La3AcH8 (#221) / DFT-r2SCAN / field gradient Vzz (La): -1.68 ×10²¹ V/m² / field gradient's asymmetry (La): 0.00 / quadrupole coupling size (La): 8.38 MHz / highest NQR line (La): 1.79 MHz / field gradient Vzz (Ac): 0.00 ×10²¹ V/m² / field gradient Vzz (H): -0.02 ×10²¹ V/m²
Fe2InI8 (Cm) / r²SCAN+U+rVV10 / distance to the next valence band of its spin: 0.06 eV
Mg4NiAg (P4/mmm) / DFT-r2SCAN / interband ε2 (0.5 eV): 51 / interband ε2 (0.75 eV): 26 / interband ε2 (1 eV): 15 / interband ε2 (1.25 eV): 12 / interband ε2 (1.5 eV): 19 / interband ε2 (2 eV): 26
NiAuBi (#216) / DFT-r2SCAN (remark: metallic, and in good metals electrons carry most of the heat) / bulk over shear modulus: 4.64 / longitudinal sound speed: 3.25 km/s / transverse sound speed: 1.33 km/s / mean sound speed: 1.51 km/s / Debye temperature: 166 K / minimum lattice thermal conductivity: 0.45 W/(m K)
Sc2TiZnO (P4/mmm) / DFT-r2SCAN / volume: 15.5 Å³ per atom
Y2Rh2Ga (#71) / DFT-r2SCAN / colour CIELAB (L*): 73 / colour CIELAB (a*): 6 / colour CIELAB (b*): 0.00 / colour CIELAB (C*): 6
Sc8FeBi2 (#71) / DFT-r2SCAN / plasma frequency: 2.07 eV / rms Fermi velocity: 2.24 ×10⁵ m/s / resistivity times mean free path: 28.1 ×10⁻¹⁶ Ω m² / lowest plasma frequency: 1.54 eV / highest plasma frequency: 2.75 eV / resistivity times mean free path along best axis: 17.3 ×10⁻¹⁶ Ω m²
Zr2TiNi (#99) / DFT-r2SCAN / absorption of a small sphere in water (400 to 700 nm): 15 μm²/μm³ / absorption of a small sphere in water (700 to 1350 nm): 3.6 μm²/μm³
SrAuZnSn2 (I-4m2) / DFT-r2SCAN / electrons per atom (filled shells, Au 5d): 9.7 / band centre from the Fermi level (filled shells, Au 5d): -5.00 eV / electrons per atom (filled shells, Zn 3d): 10 / band centre from the Fermi level (filled shells, Zn 3d): -7.74 eV / electrons per atom (filled shells, Sn 5s): 1.6 / band centre from the Fermi level (filled shells, Sn 5s): -7.75 eV
NbS2F2 (P-1) / r²SCAN+rVV10 / elastic constant (C11): 108 GPa / elastic constant (C12): 71.2 GPa / elastic constant (C13): 8.9 GPa / elastic constant (C22): 176 GPa / elastic constant (C23): 13.1 GPa / elastic constant (C33): 34.7 GPa
Ba4CaNb3O12 (#229) / DFT-r2SCAN / magnetisation: 0.037 T / spin polarisation at Fermi level: 67 %
CaLaCu2Ga2 (P-3m1) / DFT-r2SCAN / field gradient Vzz (Ca): -1.11 ×10²¹ V/m² / field gradient's asymmetry (Ca): 0.00 / quadrupole coupling size (Ca): 1.10 MHz / highest NQR line (Ca): 0.236 MHz / field gradient Vzz (La): -4.49 ×10²¹ V/m² / field gradient's asymmetry (La): 0.00
Mg8ZnIn2 (#71) / DFT-r2SCAN / mean Bader basin volume (Mg): 9.4 Å³ / mean Bader basin volume (Zn): 50.8 Å³ / mean Bader basin volume (In): 57.1 Å³
Sr2Pd3Bi4 (#139) / r²SCAN+rVV10 / mean Bader charge (Sr): 1.41 e / mean Bader charge (Pd): -0.64 e / mean Bader charge (Bi): -0.23 e
RbHgScCl6 (#163) / r²SCAN+rVV10 / electrons per atom (filled shells, Rb 4p): 6.0 / band centre from the valence band top (filled shells, Rb 4p): -8.52 eV / electrons per atom (filled shells, Hg 5d): 10 / band centre from the valence band top (filled shells, Hg 5d): -4.94 eV / electrons per atom (filled shells, Sc 3d): 1.5 / electrons per atom (filled shells, Cl 3p): 5.6
Rb3Nb2AsSe11 (#9) / r²SCAN+rVV10 / mean Bader basin volume (Rb): 28.0 Å³ / mean Bader basin volume (Nb): 13.2 Å³ / mean Bader basin volume (As): 24.6 Å³ / mean Bader basin volume (Se): 32.6 Å³
BaSnGe (#194) / DFT-r2SCAN / permittivity at 633 nm (ε1): 11 / permittivity at 633 nm (ε2): 19
CsYW2O8 (#164) / DFT-r2SCAN / mean Bader charge (Cs): 0.91 e / mean Bader charge (Y): 2.35 e / mean Bader charge (W): 2.95 e / mean Bader charge (O): -1.15 e
Mn2TiF8 (#12) / r²SCAN+U / hole mass (at 4° from c): 14 m_e / hole mass (along b): 49 m_e
Ca2LaAlO (#123) / DFT-r2SCAN / field gradient Vzz (O): -1.05 ×10²¹ V/m² / field gradient's asymmetry (O): 0.00 / quadrupole coupling size (O): 0.648 MHz / highest NQR line (O): 0.194 MHz
SrLa2Zn6 (#191) / DFT-r2SCAN / interband ε2 (3 eV): 6.0 / interband ε2 (5 eV): 7.5
Mg7Rh2In2 (#71) / DFT-r2SCAN / elastic constant (C11): 95.8 GPa / elastic constant (C12): 54.8 GPa / elastic constant (C13): 41.2 GPa / elastic constant (C22): 91.8 GPa / elastic constant (C23): 56.8 GPa / elastic constant (C33): 65.3 GPa
CsTlAg2F6 (R3) / DFT-r2SCAN / electron mass (in the ab plane): 0.56 m_e / electron mass (along c): 0.61 m_e
NaAg3Br4 (#121) / r²SCAN+rVV10 / distance to the next valence band: 0.00 eV
Ba2Pt4CuAs3 (P-4m2) / DFT-r2SCAN / electrons per atom (filled shells, Ba 5p): 6.0 / band centre from the Fermi level (filled shells, Ba 5p): -13.10 eV / electrons per atom (filled shells, Pt 5d): 9.1 / band centre from the Fermi level (filled shells, Pt 5d): -3.34 eV / electrons per atom (filled shells, Cu 3d): 9.8 / band centre from the Fermi level (filled shells, Cu 3d): -2.42 eV
Fe3Ni3Al2 (#47) / DFT-r2SCAN / mean Bader charge (Fe): -0.06 e / mean Bader charge (Ni): -1.12 e / mean Bader charge (Al): 1.78 e
SrPdAgSi2 (#119) / DFT-r2SCAN / bulk modulus: 94 GPa
RbTl2AsBr6 (R-3) / r²SCAN+rVV10 / electron mass (in the ab plane): 1.5 m_e / electron mass (along c): 1.1 m_e
NbO2Cl (Pnma) / r²SCAN+rVV10 / mean electron effective mass: 0.90 electron masses
Sr2Ir3In5 (#36) / DFT-r2SCAN / electrons per atom (filled shells, Ir 5d): 8.3 / band centre from the Fermi level (filled shells, Ir 5d): -2.03 eV / electrons per atom (filled shells, In 5s): 1.2 / band centre from the Fermi level (filled shells, In 5s): -5.64 eV / electrons per atom (filled shells, In 5p): 2.1 / band centre from the Fermi level (filled shells, In 5p): -2.96 eV
Ni2Zn2Ga (#12) / DFT-r2SCAN / unscreened plasma energy of free electrons: 6.28 eV / least unscreened plasma energy over polarisations: 4.63 eV / lowest plasmon: 15.11 eV / plasmonic quality −ε1/ε2 at 633 nm: 0.21 / sunlight absorbed by an opaque piece: 41 % / daylight through a 10 nm film: 37 %
La3Zn3Sn2 (#63) / DFT-r2SCAN / unscreened plasma energy of free electrons: 1.90 eV / least unscreened plasma energy over polarisations: 1.47 eV / lowest plasmon: 12.27 eV / sunlight absorbed by an opaque piece: 50 % / daylight through a 10 nm film: 28 % / width of hyperbolic range: 0.00 eV